vdW-DF2 run on clean Si-Co-Si trilayer-terminated CoSi2(111) with adsorbed N2O, coverage 0.91 per nm², reacted: split into N2 (on Co) and O (on Si), 1 N-O bond opened (remark: not checked against measurements; other products may be lower) finished: reactive adsorption energy relative to the gas-phase molecule (negative = exothermic) = -3.78 eV
transition-state theory on ωB97M-V//r²SCAN+rVV10 run on AlN(0001) with a mixed 3:1 NH2:NH3 termination, one group on every top Al atom, reaction N-H* + HfCpCl3 → N-Hf(C5H5)Cl2* + HCl (HfCpCl3 = trichloro(cyclopentadienyl)hafnium), 1.00 nm² periodic slab, gas held at 10 Pa (remark: r2SCAN+rVV10 missed its lab check on sticking probabilities; the polar slab has an unscreened field) finished: Arrhenius activation energy referenced to the adsorbed state at 250 °C = 1.08 eV, log10 of the forward rate constant from the adsorbed state (s⁻¹) at 250 °C = 0.2, log10 of the reactive sticking probability at 250 °C = -11.1
ωB97M-V//ωB97X-D3(BJ) run on EI fragmentation SrF + e⁻ → F⁺ + Sr + 2e⁻ in the gas phase (remark: not checked against measurements) finished: reaction threshold energy from thermochemistry at 0 K = 22.82 eV
LAK on r²SCAN geometries run on amorphous phase of In-Ga-Zn-O with 2:3:1 cation stoichiometry, O atom (bonded to 1 In, 1 Ga and 1 Zn; 3.46 Å from the defect) at interstitial H (charge -1; as a hydroxyl; nearest metals Zn at 2.5 Å, Ga at 2.6 Å, In at 2.8 Å, In at 2.9 Å and In at 3.0 Å) (remark: such values missed their lab check; a learned potential made the glass; metals trap two of the electrons, and in HSE06 such forms are almost never as stable as charge +1; includes a lasting rearrangement of the glass) finished: ¹⁷O quadrupole coupling constant (C_Q) = 5.42 MHz